Calculated properties

amorphous InGaZnO4 of low density (5.24 g/cm³), O atom (neighbours Zn at 1.90 Å (which has 3 O), Ga at 1.96 Å (5 O), In at 2.23 Å (5 O), In at 2.49 Å (5 O); 3.26 Å from the defect) at an O vacancy (charge +2; the missing O was bonded to 1 Ga and 2 Zn; nearest metals Zn at 2.1 Å, Zn at 3.1 Å, Zn at 3.3 Å, Zn at 3.4 Å and In at 3.4 Å) | r²SCAN (remark: such values missed their lab check; a learned potential made the glass; includes a lasting rearrangement of the glass) | oxygen-17 quadrupolar coupling C_Q 1.90 MHz | EFG tensor asymmetry 0.43